DFT results

| crystal | symmetry | case | theory | result |
|---|---|---|---|---|
| monoclinic CaH2PbO2Br2 | #8 | (010) slab, 9.7 Å film | r²SCAN | calculated smallest direct gap 3.532 eV |
| Ga2AlBAs4 | Cm | (010) surface, 7.7 Å film | HSE | surface formation energy 0.63 J/m2 |
| tetragonal TiTa2Si2 | #127 | (100) slab, 13.2 Å film | HSE | calculated VBM–CBM gap 0.00 eV |
| tetragonal ordered Hf0.2Ti0.8C | #139 | - | HSE | DOS within ~0.4 eV of EF 0.102 states/eV per atom |